{"formula": "Co on the Sc sublattice at the Σ3 (112)[11̄0] symmetric tilt GB of Cu3Au-structured Al₃Sc", "case": "most stable site, solute coverage of 1 atom per 1.64 nm²", "xc": "r2SCAN meta-GGA", "shortest Co-Al distance from the solute [Å]": 2.43, "Hirshfeld magnetic moment of the Co solute [μB]": 0.24, "Voronoi volume of the Co solute [Å³]": 14.1}